Computed values

| Formula | Method | Remark | log10 of the tunneling current at the breakdown voltage [A/cm²] |
|---|---|---|---|
| 10 µm thick 2H-C with a doping concentration of 5×10¹⁵ cm⁻³ | VASP (PBE) | an upper limit | -20 |